DFT results

According to DFT-r2SCAN, an O atom (bonded to 2 Ga and 1 Zn; 3.71 Å from the defect) at interstitial H (charge +1; as a hydroxyl; nearest metals Ga at 2.3 Å, Zn at 2.6 Å, Zn at 2.6 Å, Ga at 3.0 Å and Zn at 3.3 Å) in amorphous GaZnO_x (Ga/Zn = 2/1) (remark: not checked against measurements; a learned potential made the glass; without the cell's charged background, about 0.2 eV higher per unit of positive charge; with the core hole its sign may differ) has an initial-state O 1s core-level binding energy shift relative to the O average in the defect-free film of 0.16 eV and an initial-state chemical shift of the O 1s XPS binding energy from the same atom's defect-free value of -0.14 eV.

According to DFT-r2SCAN, an O atom (bonded to 3 In and 1 Zn; 2.69 Å from the defect) at interstitial H (charge +1; as a hydroxyl; nearest metals In at 2.6 Å, In at 2.6 Å, Ga at 2.6 Å, Ga at 2.7 Å and In at 3.0 Å) in a-InGaZnO (In:Ga:Zn = 3:2:1) (remark: such values missed their lab check; a learned potential made the glass; the sign means little, as η is near 1) has a nuclear quadrupole coupling constant C_Q of ¹⁷O of -3.02 MHz and an electric field gradient asymmetry parameter of 0.95.

According to HSE06 on r2SCAN geometries, an O atom (bonded to 3 Ga; 3.84 Å from the defect) at an O vacancy (charge +2; the missing O was bonded to 1 In, 1 Ga and 1 Zn; nearest metals In at 2.1 Å, Zn at 2.3 Å, Ga at 2.6 Å, Ga at 3.7 Å and Ga at 3.9 Å) in a-InGaZnO (In:Ga:Zn = 1:2:1) (remark: such values missed their lab check; a learned potential made the glass) has a nuclear quadrupole coupling constant C_Q of ¹⁷O of 5.31 MHz.

At the optB88-vdW//rev-vdW-DF2 level, the decomposition of surface-bound RuCl₄ to surface-bound RuCl₃ and Cl on Ru(0001) with 23.6 coadsorbed B atoms per nm² (1.02 nm² surface supercell) (remark: the same calculation in rev-vdW-DF2 missed its lab check on clean surfaces' barriers; the surface itself rearranges; a bond is so stretched that an adsorbate may be little more than its pieces; an adsorbed state may be short-lived; the layer has a lower arrangement that the search missed; the barrier may be far too high, as the path may not begin at the reactant's lowest pose; the layer rearranges into a higher form than its reference, and a lower one may exist; the search may have missed a lower arrangement of the layer) shows an Ea from the adsorbed reactant of 0.45 eV.

At the RPBE//rev-vdW-DF2 level, the reaction CpH* → (Cp)* + H* on Pt(111) (remark: not checked against measurements) shows a ΔE_rxn (species adsorbed separately) of -0.01 eV.

At the r2SCAN with HSE06 band edges level, a substitutional Gd impurity at the Hf site in hafnium orthosilicate (I4₁/amd, #141) (dopant-favourable growth limit, (Δμ_Gd, Δμ_Hf) = (-8.08, -9.21) eV with respect to the elements) (remark: the guest's 4f shell is frozen; not checked against measurements) shows a defect formation energy of the +1 charge state for EF at the valence band edge of 2.80 eV, a defect formation energy of the -1 charge state for EF at the valence band edge of 3.23 eV and an E_form (EF at midgap) of -0.39 eV.

At the r2SCAN+rVV10 level, a gain peak (mostly the C-C stretch of CH3 bonded to C; the lower in wavenumber of 2 such) in the infrared difference spectrum (after less before, reacting groups only, field normal to the surface, 20 cm-1 line width) of the step O-H* + Hf(NEtMe)4 → O-Hf(NEtMe)3* + HNEtMe on α-cristobalite SiO2(101) with 4.9 single silanols per nm² (1.6 nm² cell) (remark: not checked against measurements; the product may have lower forms) shows an IR intensity gained per cell (single-line equivalent at equal height) of 60 km/mol.

At the rev-vdW-DF2 level, the reaction Al(N(CH3)2)3* → Al(N(CH3)2)2* + N(CH3)2* on Al-terminated RuAl(100) precovered with 1.9 tmm per nm² (1.61 nm² cell, tmm: trimethylenemethane) shows a breaking Al-N bond distance at the TS of 2.94 Å, a rigid-slab imaginary frequency at the first-order saddle point, given as a positive number of 141 cm^-1, a net QTAIM charge on the adsorbate in the transition state of -0.45 e and a ZPE difference between transition state and initial state of -0.04 eV.

At the DFT-PBEsol level, the tetragonal (P42/nmc) phase of Hf₀.₂₅Zr₀.₇₅O₂ doped with Mg on 6.25% of cation sites, with 3.12% of the O sites vacant for charge compensation (stress-free, Zr₂₃Hf₇Mg₂O₆₂ SQS supercell, one configuration) (remark: the same calculation in r2SCAN+rVV10 missed its lab check) shows an average clamped static dielectric constant of 43.6, a minimum principal static dielectric constant (clamped, constant strain) of 22.0, an intermediate principal low-frequency dielectric constant at constant strain, ionic plus electronic of 42.0 and a maximum principal static dielectric constant, strain-clamped of 66.8.

According to optB88-vdW//rev-vdW-DF2, cyclo[CCHCHCHCH] adsorbed on Si-terminated MnP-type RhSi(011) (axes b < a < c) precovered with 12.6 Si per nm² (1.58 nm² surface supercell) (remark: the same calculation in rev-vdW-DF2 missed its lab check on clean surfaces; the surface itself rearranges; the search may have missed a lower arrangement of the layer) has a formation energy relative to CH₄(g) and H₂(g) of 5.21 eV and a change in E_ads with respect to the pristine surface (positive = less strongly bound) of -0.34 eV.

At the ωB97X-D3(BJ) level, the product complex of the gas-phase protolysis MnCp2 + HI → MnCpI + CpH (sextet) shows a Mn–C separation for the bond that undergoes scission in the reaction of 2.68 Å, a MBO(Mn–C) for the bond broken during the reaction of 0.31, a H–I separation for the bond that undergoes scission in the reaction of 5.38 Å, a MBO(H–I) for the bond broken during the reaction of 0.00, a distance between the Mn and I atoms that become bonded in the reaction of 2.57 Å and a Mayer bond order of the Mn–I bond formed in the reaction of 0.98.

At the PBEsol ΔSCF on HSE06 geometries level, an added Si atom (bonded to 3 N at 1.76 to 1.79 Å and 1 Si at 2.40 Å; 6.6 Å into the amorphous Si3N4 from the interface) at interstitial Si (charge 0; 6.6 Å into the amorphous Si3N4 from the interface) in a stack of SiO₂/Si₃N₄ (remark: atoms' shifts narrowly missed their lab check; one small model of the interface; includes a wider rearrangement of the stack; a bond of the stack has broken; the frozen core made Si's shifts 12% too large in test molecules) shows a Si 2p CLS vs. mean BE inside defect-free a-Si₃N₄ of -1.28 eV, a Si 2p core-level shift in the initial-state approximation, relative to the average for atoms inside the amorphous Si₃N₄ in the absence of the defect of -1.03 eV and a Si 2p CLS, screening part (ref. mean line inside defect-free a-Si₃N₄) of -0.25 eV.

At the r2SCAN molecular dynamics level, the recoil ejection of Hf from the surface of reconstructed clean monoclinic HfO₂(001) after O → 2 Cl replacement at a density of 2.8 per nm² (kick along the outward normal to the Hf atom, which has 4 Hf-O and 2 Hf-Cl bonds to the surface and lies 3.39 Å below the highest atom, 1.06 nm² cell at 0 K, one trajectory after a recoil of 15.22 eV, the departing fragment being the kicked atoms with any ligands that hung on them, less any that have broken away) (remark: may be off, as the trajectory didn't conserve energy well) shows a maximum backward pull on the departing fragment of 8.53 eV/Å and a height gained by the departing fragment at the maximum pull-back force of 0.74 Å.

At the r2SCAN+rVV10 level, ZrO₂:Er (Pca2₁, 6.25% cation-site substitution, 1.56% of O sites vacant for charge balance) (+2% biaxially strained (111) film, disorder represented by a single Zr₃₀Er₂O₆₃ SQS, concerted polarization flip along the tetragonal pathway) (remark: this method missed its lab check; real films switch at far lower fields) shows a homogeneous-switching coercive field from the path's steepest slope, forward of 6.1 MV/cm and an intrinsic coercive field from the maximum slope of the switching path, backward of 4.2 MV/cm.

At the rev-vdW-DF2 level, the band of the Ge-Si stretch of SiH3 bonded to Ge (one mode per cell) at the reacting site after the step SiH3Cl(g) → SiH3* + Cl* (at the two atoms of one dimer (bare Ge and bare Ge)) on Si(001)-(2×1) surface terminated with hydrogen except at the reaction site (2.4 nm² supercell) (remark: not checked against measurements; the product may have lower forms) shows an IR band intensity per simulation cell (electric field along the surface normal) of 0.2 km/mol.

According to rev-vdW-DF2, the surface reaction H₂O_ads → OH_ads + H_ads on Rh(211) with 2.8 × 10¹⁴ cm⁻² of preadsorbed CH₂CHCH₂ (1.07 nm² surface supercell) has a breaking O-H bond distance at the TS of 1.58 Å, a rigid-slab imaginary frequency at the first-order saddle point, given as a positive number of 459 cm^-1, a net QTAIM charge on the adsorbate in the transition state of -0.31 e and a ZPE difference between transition state and initial state of -0.18 eV.